PdRhZn4 (C2/m) by DFT-r2SCAN => E_form -0.39 eV per atom